amorphous InGaZnO4, Ga atom (neighbours O at 1.83, 1.86, 1.87, 2.04 and 2.06 Å; nearest metal Ga at 2.82 Å), defect-free, quenched sample 3 by LAK ΔSCF on r2SCAN geometries (remark: not checked against measurements; a learned potential made the glass) => core-electron binding energy shift ΔCEBE of Ga 2p from the Ga mean in the defect-free film -0.23 eV
β-Ga2O3, defect pair of fluorine at the oxygen position and nitrogen at the oxygen position, charge 0, on the O site with 3 Ga at 1.84 to 1.94 Å and the O site with 4 Ga at 1.87 to 2.07 Å, atom: Ga with 5 O at 1.96 to 2.14 Å and 1 N at 1.97 Å, 2.0 Å from the defect by HSE06 ΔSCF on r2SCAN geometries (remark: such values missed their lab check, which had only other elements) => Ga 2p core-level shift relative to the same site in the perfect crystal -0.41 eV, Ga 2p XPS chemical shift vs. the mean of all gallium sites in the defect-free crystal -0.46 eV